Calculated properties

ωB97M-V//ωB97X-D3(BJ) predicts that gaseous Re(NH2)⁻ (anion of: amidorhenium) (remark: a structure keeps a stray imaginary mode) has a ground-state multiplicity of 6.

ωB97M-V//ωB97X-D3(BJ) gives gaseous Mo(CO)3(NH3) (name: amminetricarbonylmolybdenum) a ground-state multiplicity of 1.